At the G0W0 from HSE06 level, Tl2NiMnO6 (P21/c) (start: HSE06) shows an Eg (G0W0/HSE06) of 1.59 eV, a minimum direct quasiparticle gap within a single spin channel (G_0W_0, HSE06 starting point) of 1.81 eV, a spin splitting of the conduction band edge (HSE06+G0W0) of 0.06 eV and a valence band edge spin splitting (HSE06+G0W0) of 0.26 eV.
At the G0W0 from HSE06 level, LaCu2O4 (#15) (start: HSE06) shows an Eg (G0W0/HSE06) of 2.16 eV, a minimum direct quasiparticle gap within a single spin channel (G_0W_0, HSE06 starting point) of 2.16 eV, a spin splitting of the conduction band edge (HSE06+G0W0) of 0.05 eV and a valence band edge spin splitting (HSE06+G0W0) of 0.90 eV.